Formula & Symmetry & System & Method & Remark & Result \\
\hline
Al6Re & Cmcm & off-center Cl on Re's site & RPBE + defect scattering theory & not checked against measurements; only the initial slope, as a whole at.% may add far less; may depend on the cell's size & direction-averaged residual resistivity per atomic percent in the dilute limit 168 μΩ cm per at.% \\
cubic CoSi2 (cobalt disilicide) & Fm-3m & single additional Ge atom, having replaced one Co by kick-out, that Co pushed off its site & PBEsol + defect scattering theory & not checked against measurements; less reliable, as a host atom has left its site; probably only metastable against splitting into two defects & dρ_0/dc (c → 0) 16.2 μΩ cm per at.% \\